DFT results

At the DD-PBE0 on HSE06 geometries level, a W interstitial defect (W_i) in wurtzite GaN (charge +1, spin 1/2, about Cs symmetry, nucleus: Ga with 2 N at 1.87 to 1.89 Å and 1 W at 2.34 Å, 2.34 Å from the atom with the most spin, mean of 2 alike) shows a quadrupole coupling eQVzz/h of ⁶⁹Ga of 99.3 MHz and a net spin on the atom (in its Voronoi cell) of 0.045 electrons.
According to BEEF-vdW on rescaled rev-vdW-DF2 geometries, In-substituted hexagonal MoSi2(10-11) (one Mo site, 1.2 Å below the Si-terminated surface) (In shifts off the site during geometry optimization) (remark: the same calculation in rev-vdW-DF2 missed its lab check on pure metals) has a substitution energy (In taken from gaseous InH3 minus 3/2 H2, Mo returned to solid Mo) of -0.46 eV and a segregation energy (from the like site 4.6 Å deep, negative if this site is favored) of -3.28 eV.
At the HISS level, an O vacancy plus F close to the interface between orthorhombic-phase Hf0.5Zr0.5O2(100) and amorphous SiO2 (3.0 Å from interface 1, on the orthorhombic Hf0.5Zr0.5O2 side) (remark: one site in one model; shallow levels aren't counted) shows a stable charge across the gap of orthorhombic Hf0.5Zr0.5O2 of 1 e.
At the HSE level, a Ca dopant on an Al site (CaAl) in ordered In0.25Al0.75P (P-43m) (ordered alloy) shows a distance from the Ca atom to its nearest neighbour, P (charge 0) of 2.69 Å, a displacement of the Ca atom from the lattice site (charge 0) of 0.26 Å, a distance from the Ca atom to its nearest neighbour, P (charge -1) of 2.68 Å and a displacement of the Ca atom from the lattice site (charge -1) of 0.03 Å.
At the r²SCAN level, Pb segregated at the Σ5 (310)[001] symmetric tilt grain boundary in bcc Mo (substituted for Mo where the boundary is most open, one solute atom per 0.78 nm² of grain boundary) (remark: this method missed its lab check) shows a segregation energy from a substitutional site in bulk Mo (negative if bound) of -1.07 eV.
At the rev-vdW-DF2 level, the band of the Mo-O stretch of O bonded to three Hf and Mo (mixed with the Mo-O stretch of OH bonded to Hf and Mo; Hf-O stretch of O bonded to three Hf and Mo; one mode per cell) at the reacting site after the step O-MoF5* + H2O → O-MoF4(OH)* + HF (earlier: MoF6 binds at O-H and loses F as HF) on hydroxylated m-HfO2(-111) with 2.3 terminal and 2.3 bridging OH groups per nm² (simulation cell of 1.3 nm²) (remark: not checked against measurements; other bonds also changed, which the equation doesn't show; the product may have lower forms) shows an infrared intensity (per cell, field normal to the surface) of 48 km/mol.
According to r2SCAN + Landauer transport, Al substituting for Si at the (131) twin boundary in C54 TiSi2 (1.37 solute atoms per nm², with a the shortest axis and c the longest) (remark: this method missed its lab check on pure metals' clean boundaries; may not be converged) has a specific resistance added to the clean boundary's of -0.22 fΩ m², a specific resistance of 1.72 fΩ m², a mean electron reflection probability of 51.7 % and a Landauer conductance per area of 0.3011 ×10¹⁵ S/m².
According to transition-state theory on rev-vdW-DF2 with r2SCAN+rVV10's prefactor, a Sn monomer on bare AlN(10-10) (remark: the same calculation in r2SCAN+rVV10 missed its lab check on barriers; assumes that the spin changes freely along the path) has a rate per path of hopping in the second easiest direction (25 °C) of 6.9e-12 s⁻¹, a rate per path of hopping in the second easiest direction (100 °C) of 4.7e-07 s⁻¹, a rate per path of hopping in the second easiest direction (250 °C) of 0.15 s⁻¹ and a rate per path of hopping in the second easiest direction (400 °C) of 170 s⁻¹.
At the HSE level, Ti on La's site in hexagonal La2O3 (P-3m1) (net spin 0 μB at charge +1 and 1 μB at charge 0) (remark: such energies were too low in their lab check) shows a vertical photoionization energy (electron release from charge 0) of 2.65 eV.
At the r²SCAN level, the recoil ejection of Ge from the surface of clean Si0.5Ge0.5(100)-p(2×2) surface with buckled dimers (outward normal recoil of Ge (3 Ge-Ge, 1 Ge-Si surface bonds, depth 1.50 Å below the top atom), cell area 1.22 nm², 0 K) shows a mean length of its Ge-Ge bonds to the surface (before the kick) of 2.50 Å and a length of its Ge-Si bond to the surface (before the kick) of 2.37 Å.
According to r²SCAN, a F dopant on an O site paired with an Y dopant on an Al site (FO–YAl) in alpha-Al2O3 (energetically preferred configuration in each charge state) (remark: not checked against measurements) has a lowest principal value of the elastic dipole (positive if it expands the crystal) (charge -1, Fermi level at the valence band top) of 12.4 eV, a middle principal value of the elastic dipole (positive if it expands the crystal) (charge -1, Fermi level at the valence band top) of 34.4 eV and a highest principal value of the elastic dipole (positive if it expands the crystal) (charge -1, Fermi level at the valence band top) of 44.3 eV.
At the LAK on r2SCAN geometries level, an In atom (with a share of the trapped electrons; neighbours O at 2.23, 2.25, 2.28, 2.28 and 2.39 Å; nearest metal Ga at 2.65 Å; 2.62 Å from the defect) at interstitial H (charge -1; as a hydroxyl; nearest metals Ga at 2.4 Å, In at 2.5 Å, In at 2.6 Å, Ga at 2.9 Å and In at 3.1 Å) in amorphous In-Ga-Zn oxide (In:Ga:Zn = 3:1:1) (remark: such values missed their lab check, which had only other elements; a learned potential made the glass; it may ionize in a larger cell; metals trap two of the electrons, and in HSE06 such forms are almost never as stable as charge +1; includes a lasting rearrangement of the glass) shows a quadrupole coupling C_Q of ¹¹⁵In of -235 MHz and a field-gradient asymmetry η of 0.47.
At the RPBE on r2SCAN geometries level, Zr migration by the vacancy mechanism in IrO2 (P42/mnm) (on Ir's site, paired with a vacancy of Ir) (remark: not checked against measurements; a structure wasn't relaxed in its final electronic state) shows a solute-vacancy binding energy (positive if they attract) of 0.05 eV.
According to DD-PBE0 on r2SCAN geometries, an added Cr atom in a-SiCN:H (H content 39 at.%) (net charge +1, Fermi energy at midgap, cell average over ground-state sites) (remark: not checked against measurements; the glass is a bond-switching model) has a solution energy (against a free Cr atom) of -1.17 eV.
At the HSE level, Mn on Sn's site in rutile SnO2 (P42/mnm) (charge -1, spin 2, about C2h symmetry, nucleus: Sn with 6 O at 2.01 to 2.09 Å, 3.16 Å from the atom with the most spin, mean of 2 alike) (remark: the isotropic part lacks core polarization) shows a principal ¹¹⁹Sn hyperfine value (smallest in size) of -45.7 MHz, a principal ¹¹⁹Sn hyperfine value (middle in size) of -46.5 MHz and a principal ¹¹⁹Sn hyperfine value (largest in size) of -50.7 MHz.
According to r²SCAN, an O atom (bonded to 2 In and 1 Ga; 3.03 Å from the defect) at an O vacancy (charge 0; the missing O was bonded to 1 In and 2 Ga; nearest metals Ga at 1.6 Å, In at 1.7 Å, Ga at 1.9 Å, Ga at 3.0 Å and Ga at 3.4 Å) in amorphous In-Ga-O with In:Ga = 1:2 (remark: not checked against measurements; a learned potential made the glass; with the core hole its sign may differ) has an initial-state O 1s binding-energy shift (relative to its element's mean in the defect-free film) of 0.02 eV and an initial-state O 1s binding-energy shift (relative to the same atom without the defect) of -0.24 eV.
At the r2SCAN ΔSCF on r2SCAN+rVV10 geometries level, a surface O atom (bonded to 3 Zr, and to Zr of the adsorbate; 1.1 Å below the adsorbate-free surface's top heavy atom) beside the adsorbed product of the step O-H* + ZrBr4 → O-ZrBr3* + HBr on hydroxylated monoclinic ZrO2(-111) surface (4.5 bridging OH/nm²) (at a coverage of 0.75/nm²) (remark: its lab check passed, but had no case like this; the product may have lower forms) shows a core-level O 1s binding energy (from the vacuum level of the adsorbate-free surface, calibrated to one measured line) of 534.45 eV, a core-level O 1s binding-energy shift (relative to the substrate's own line) of -0.21 eV, an initial-state part of the O 1s shift (relative to the substrate's own line) of -0.13 eV and a final-state (screening) part of the O 1s shift (relative to the substrate's own line) of -0.08 eV.
At the r²SCAN level, an O atom (bonded to 3 In and 1 Zn; 2.59 Å from the defect) at interstitial H (charge -1; as H on metal; nearest metals In at 1.9 Å, In at 2.5 Å, In at 2.5 Å, Zn at 2.5 Å and Ga at 2.7 Å) in a-In–Ga–Zn–O with cation ratio In:Ga:Zn = 2:1:3 (remark: such values missed their lab check; a learned potential made the glass; usually not the lowest form at this charge) shows a quadrupole coupling C_Q of ¹⁷O of 1.38 MHz and a field-gradient asymmetry η of 0.75.
At the HSE06-D3//r2SCAN+rVV10 level, SiH(NMe2)3 adsorbed on bare β-Si3N4(0001) (coverage 0.67 per nm², reacted: split into SiC6H18N3 (on N and Si) and H (on N), 1 C-H bond opened) (remark: not checked against measurements; the surface is metastable, as it has a lower form; other products may be lower) shows a reactive adsorption energy from the gas (negative if exothermic) of -6.79 eV.
At the PBEsol on HSE06 geometries level, an Ag dopant on an In site (AgIn) in c-In2O3 (charge +1, spin 1/2, on the In site with 6 O at a mean 2.18 Å, about Ci symmetry, nucleus: In with 6 O at 2.12 to 2.26 Å, 3.37 Å from the atom with the most spin, mean of 2 alike) (remark: the sign means little, as η is near 1) shows a quadrupole coupling eQVzz/h of ¹¹⁵In of 87.5 MHz.
According to r²SCAN, an O atom (bonded to 1 In, 2 Ga and 1 Zn; 2.43 Å from the defect) at interstitial H (charge -1; as H on metal; nearest metals Ga at 1.7 Å, Ga at 1.8 Å, Ga at 2.6 Å, Zn at 2.7 Å and In at 3.1 Å) in a-In–Ga–Zn–O with cation ratio In:Ga:Zn = 1:4:1 (remark: not checked against measurements; a learned potential made the glass; usually not the lowest form at this charge; without the cell's charged background, about 0.2 eV higher per unit of positive charge; with the core hole its sign may differ) has an initial-state O 1s binding-energy shift (relative to its element's mean in the defect-free film) of 0.41 eV and an initial-state O 1s binding-energy shift (relative to the same atom without the defect) of 0.00 eV.
According to r²SCAN, a (V_N + 2H) defect near the interface of Si3N4 on the polar surfaces of GaN (1.4 Å inside GaN from interface 1, Si3N4/GaN on the (0001) Ga face) (remark: one site in one model; a lower state of another sort isn't counted; not checked against measurements) has a binding energy (positive if bound) relative to 2 free H atoms (charge -1 before and after) of 3.77 eV.
According to HSE06+D3(BJ), a regular Sn-Al bond with added 2 H near the interface of amorphous Al2O3 on SnO(001) (in the SnO, 0.7 Å away from interface 1) (remark: one site in one model) has a net spin moment (charge state 0) of 0.00 μB.
According to r²SCAN, a Mo dopant on an Al site (MoAl) in Ni2Al3 (P-3m1) (energetically preferred site among the inequivalent ones) (remark: not checked against measurements) has a solution energy (against bulk Mo and bulk Al) of 2.43 eV.